Computed values

LaLuSe3 (Cmcm), (023) surface by r2SCAN+rVV10 => surface energy 0.8 J/m2
Fe2P (P-62m), (20-21) surface by r²SCAN => surface energy 1.6 J/m2
Nb3Ru4Al8 (Fm-3m) by r²SCAN => bulk modulus 182 GPa
Co2MnN3 (Cc) by r²SCAN => net magnetic moment 0.0 μB/atom